Calculated properties

We ran PBEsol + Boltzmann transport on Mo-terminated A15 Mo3Si(100) with a flat, clean surface (minimal surface repeat unit) (remark: the same calculation in r2SCAN missed its lab check on pure metals) and found that its surface diffuseness 1 − p (0 = fully specular) is 0.111, its ⟨Δρ·d⟩ per surface, average over current directions, thick film is 2.21 μΩ cm nm, its size-effect resistivity increase × thickness for one surface (thick film, J ∥ lower-ρ axis of an orthogonal in-plane pair) is 1.97 μΩ cm nm, its resistivity increase times film thickness per surface in the thick-film limit, for current along the more resistive of two perpendicular surface axes is 2.46 μΩ cm nm, its surface diffuseness 1 − p of the unrelaxed structure (0 = fully specular) is 0.117 and its resistivity size-effect coefficient per surface, Δρ × t, thick-film limit, diffuse limit (p = 0) is 19.84 μΩ cm nm.
We ran LAK + Boltzmann transport on Pd/Si-terminated Fe2P-type Pd2Si(0001) with 8.3 O atoms per nm², deposited at random and annealed (mean of 2 samples, cut with its top layer 1.75 Å above the next (Pd/Si) layer, termination variant 1, 145 Å² surface cell) (remark: the same calculation in r2SCAN missed its lab check on pure metals) and found that its surface diffuseness 1 − p (0 = fully specular) is 0.621 and its thickness-normalized surface resistivity contribution, Δρ·t per surface, thick film is 29.85 μΩ cm nm.
We ran PBEsol+SOC + Boltzmann transport on annealed fcc Ir(111) surface with 7.8 randomly deposited H atoms per nm² (averaged over 2 configurations, surface cell area 102 Å²) (remark: the same calculation in r2SCAN missed its lab check) and found that its surface diffuseness 1 − p (0 = fully specular) is 0.782 and its thickness-normalized surface resistivity contribution, Δρ·t per surface, thick film is 4.87 μΩ cm nm.
We ran LAK + Boltzmann transport on MnP-type NiSi(010) under a thin melt-quenched SiC layer (layer of 44 atoms per nm², mean of 2 samples, 114 Å² surface cell) (remark: the same calculation in r2SCAN missed its lab check on pure metals; a learned potential made the layer) and found that its surface diffuseness 1 − p (0 = fully specular) is 0.912, its ⟨Δρ·d⟩ per surface, average over current directions, thick film is 19.83 μΩ cm nm, its excess resistivity × film thickness per surface, thick-film limit, for current flow along [100] is 16.13 μΩ cm nm and its excess resistivity × film thickness per surface, thick-film limit, for current flow along [001] is 23.53 μΩ cm nm.